DFT results

Calculations on a (110)-oriented tetragonal intermetallic MgZrZn2 surface in P4/mmm (8.7 Å film) with r2SCAN+SOC yield a DOS near EF (about ±0.2 eV) of 0.611 states/eV per atom. With PBE0, we obtain for Sb at the Se position (site 4 of 4) in monoclinic F1 Se1 Y1 in P21/m (1 in 16) a M_tot per cell of 1 μB and a largest on-site spin moment of 0.439 μB. Calculations on a (001)-oriented monoclinic intermetallic Y4RhNi surface in C2/c (7.6 Å film) with SOGGA (remark: doubtful: it includes the strain energy of another functional's geometry) yield a surface energy γ of 1.25 J/m2. With r²SCAN, we obtain for hexagonal lanthanum platinum arsenide (LaPtAs) in P-6m2 a DOS near EF (about ±0.4 eV) of 0.325 states/eV per atom. Calculations on hexagonal barium tantalum oxide (Ba4Ta2O9) in P63/m with r2SCAN+rVV10 yield an E_form of -3.28 eV/atom. With GGA-PBEsol, we obtain for tetragonal Au6 Ba2 Ge1 Si1 in P4mm an E_form of -0.55 eV/atom. Calculations on the (010) surface plane of monoclinic strontium silver germanide (Sr2Ag2Ge) in C2/c (11.9 Å film) with SOGGA yield a workfunction of 2.92 eV. With vdW-DF-cx, we obtain for a (0001)-oriented rhombohedral intermetallic TaW2Mo2 surface in R-3m (4.6 Å film) a workfunction of 3.56 eV. With optPBE-vdW, we obtain for a neutral Al-on-Ni antisite in tetragonal intermetallic Ru2CoNi2Al5 in P4/mmm (40-atom cell) a DOS near EF (about ±0.4 eV) of 0.473 states/eV per atom, a degree of spin polarisation around EF of 1.62 % and a largest on-site spin moment of 0.499 μB. Calculations on monoclinic palladium gold indium antimonide (Pd3Au3InSb) in Pm with MS1 yield an average volume per atom of 17.0 Å³/atom. Calculations on the (101) surface of MoCo3Al2 in P4/mmm (10.5 Å film) with v2-sregTM yield a DOS near EF (about ±0.2 eV) of 0.699 states/eV per atom. Calculations on a neutral interstitial Ar atom in hexagonal intermetallic Hf6PdGa2 in P-62m (27-atom cell) with r2SCAN+SOC yield a DOS near EF (about ±0.4 eV) of 0.696 states/eV per atom. With GGA-PBEsol, we obtain for the (10-10) surface of Co5Ni in P-62m (7.4 Å film) (remark: doubtful) a degree of spin polarisation around EF of -76.18 %. With DFT-LDA, we obtain for a neutral F interstitial in LaSc2BiO6 in Pmm2 (30-atom cell, from the pure elements) (remark: doubtful: it includes the strain energy of another functional's geometry) an E_form of -1.86 eV. With GGA-PBEsol, we obtain for tetragonal intermetallic V5Cr3 in P4/mmm (remark: without LO-TO splitting) a highest Γ-point phonon frequency of 322 cm^-1. Calculations on trigonal zirconium titanium carbide (ZrTi3C2) in P-3m1 with TM yield a DOS near EF (about ±0.4 eV) of 0.833 states/eV per atom. Calculations on a neutral Co-on-La antisite in tetragonal lanthanum cobalt nickel nitride (La2CoNiN) in P4/mmm (30-atom cell) with r²SCAN yield a DOS near EF (about ±0.4 eV) of 0.643 states/eV per atom, a degree of spin polarisation around EF of -15.18 %, a M_tot per cell of 7.311 μB and a largest on-site spin moment of 2.025 μB. With rev-vdW-DF2, we obtain for monoclinic lead tin sulfide (PbSn3S4) in Pm a calculated band gap Eg of 0.53 eV. With DFT-LDA, we obtain for a (100) slab of intermetallic Ru4Ir4Co (about 8 Å thick (on the ordered crystal's own axes)) (remark: doubtful) a workfunction of 4.66 eV. Calculations on monoclinic Mo2 Nb2 S3 Se5 in Cm with SevenNet-l3i5 (machine-learned potential) (remark: doubtful: it includes the strain energy of another functional's geometry) yield an E_form of -0.82 eV/atom. Calculations on the (100) surface of Zr2PdSe6 in C2/m (9.9 Å film) with BEEF-vdW yield an ionisation energy of 5.22 eV. Calculations on a (11-20)-oriented trigonal intermetallic Cr2Mn surface in P-3m1 (9.8 Å film) with r²SCAN yield a calculated band gap Eg of 0.00 eV. Calculations on Sr at the Ca position in tetragonal calcium silicide (CaSi2) in I41/amd (1 in 18) with HSEsol yield a DOS near EF (about ±0.4 eV) of 0.235 states/eV per atom. Calculations on hexagonal intermetallic Hf5Ir3 in P63/mcm with TM yield a DOS near EF (about ±0.4 eV) of 0.871 states/eV per atom. Calculations on the (100) surface plane of tetragonal strontium nickel silver germanide (SrNiAgGe) in P4/nmm (5.9 Å film) with GGA-PBEsol yield a workfunction of 2.84 eV. Calculations on tetragonal intermetallic YNb2Al4 in I4/mmm with r2SCAN+SOC yield a DOS near EF (about ±0.4 eV) of 0.552 states/eV per atom. Calculations on tetragonal titanium sulfide (TiS2) in I41/amd with LDA (VWN) yield a calculated gap between the highest occupied and lowest unoccupied levels of 0.000 eV. With rVV10, we obtain for cubic intermetallic CoMg4 in Pm-3m a DOS near EF (about ±0.4 eV) of 0.608 states/eV per atom, a G_Hill of 12.19 GPa, a Young's modulus (Voigt–Reuss–Hill average) of 33.24 GPa, an elastic constant C11 of 101.2 GPa, an elastic constant C12 of 10.06 GPa and an elastic constant C44 of 2.80 GPa. Calculations on Cl at the O position in orthorhombic Au1 La1 O1 S1 in Cmme (1 in 8) with PBEsol+D3 yield a calculated widest band gap in the vicinity of the Fermi level of 0.973 eV and a calculated gap between the highest occupied and lowest unoccupied levels of 0.000 eV. With r²SCAN, we obtain for CaBiO2I in I4mm a calculated band gap Eg of 2.42 eV. With GGA-PBEsol, we obtain for tetragonal intermetallic PtIn4 in P4/nbm (remark: doubtful) a DOS near EF (about ±0.2 eV) of 0.381 states/eV per atom. Calculations on a neutral In vacancy (site 1 of 2) in orthorhombic indium aluminum antimonide (In4Al3Sb7) in Imm2 (28-atom cell, from the pure elements) with OFR2 (remark: doubtful: it includes the strain energy of another functional's geometry) yield an E_form of 2.92 eV.